DFT results

SCAN0 run on BaCu2TiS3Se [P1] finished: calculated band gap = 2.80 eV